{"formula": "hydroxylated monoclinic HfO2(001), with 7.6 bridging OH per nm²", "case": "C atom (bonded to 2 O and C) of intact adsorbed acetic acid, coverage 0.95 per nm²", "xc": "HSE06 ΔSCF on r²SCAN+rVV10 geometries", "remark": "its lab check passed, but had no case like this; at best metastable, as a reacted form is lower; less sure, as electrons probably drifted into a level that the hole pulls down", "C 1s core ionization energy (relative to the vacuum level of the surface with no adsorbate, calibrated using one experimental peak) [eV]": 294.95}
{"formula": "α-cristobalite SiO2(101) surface with 2.4 OSi(CH3)3 and 2.4 OH groups per nm²", "case": "C atom (in a molecule with no bond to the surface; bonded to 3 F and C) of intact adsorbed CF3COOH, adsorption density 0.61 nm⁻²", "xc": "r²SCAN ΔSCF on r²SCAN+rVV10 geometries", "remark": "its lab check passed, but had no case like this; one of several forms of this termination; at best metastable, as a reacted form is lower", "C 1s core ionization energy (relative to the vacuum level of the surface with no adsorbate, calibrated using one experimental peak) [eV]": 297.90}
{"formula": "hydroxylated α-Al2O3(0001) (15.3 bridging OH/nm²)", "case": "C atom (in a molecule with no bond to the surface; bonded to H, 2 C and Ru; one of 10 alike) of intact adsorbed RuCp2, adsorption density 0.73 nm⁻²", "xc": "PBEsol ΔSCF on r²SCAN+rVV10 geometries", "remark": "its lab check passed, but had no case like this", "C 1s core ionization energy (relative to the vacuum level of the surface with no adsorbate, calibrated using one experimental peak) [eV]": 289.32}
{"formula": "bare Ge(100), with buckled dimers (p(2×2))", "case": "C atom (bonded to O, and to Ge of the surface) of intact adsorbed CO, coverage 0.78 per nm²", "xc": "PBEsol ΔSCF on r²SCAN+rVV10 geometries", "remark": "less sure, as electrons probably drifted into a level that the hole pulls down", "C 1s core ionization energy (relative to the vacuum level of the surface with no adsorbate, calibrated using one experimental peak) [eV]": 291.40}
{"formula": "(111) face of TiN with a full O adlayer, one-third H-capped, occupying the positions of the missing next N layer", "case": "C atom (in a molecule with no bond to the surface; bonded to 3 H and O) of intact adsorbed MeOH, adsorption density 1.08 nm⁻²", "xc": "r²SCAN ΔSCF on r²SCAN+rVV10 geometries", "remark": "its lab check passed, but had no case like this; an idealized termination; the hole is probably overscreened in this small cell; a charge-transfer final state, so the main line may lie higher", "C 1s BE (vs. E_F, one-point calibration to experiment) [eV]": 287.50}
{"formula": "amorphous Si3N4 with 4.3 NH2 and 4.3 NH per nm²", "case": "C atom (in a molecule with no bond to the surface; bonded to H and 2 C; one of 5 alike) of intact adsorbed aniline, coverage 0.86 per nm²", "xc": "PBEsol ΔSCF on r²SCAN+rVV10 geometries", "remark": "its lab check passed, but had no case like this; one small patch, and a learned potential made the glass; the surface is metastable, as it has a lower form", "C 1s core ionization energy (relative to the vacuum level of the surface with no adsorbate, calibrated using one experimental peak) [eV]": 288.64}
{"formula": "pristine Cu(111)", "case": "C atom (bonded to 2 H, N and C) of intact adsorbed AlH3(NEtMe2), adsorption density 1.14 nm⁻²", "xc": "r²SCAN ΔSCF on r²SCAN+rVV10 geometries", "remark": "its lab check passed, but had no case like this; at best metastable, as a reacted form is lower; the hole is probably overscreened in this small cell", "C 1s BE (vs. E_F, one-point calibration to experiment) [eV]": 286.29}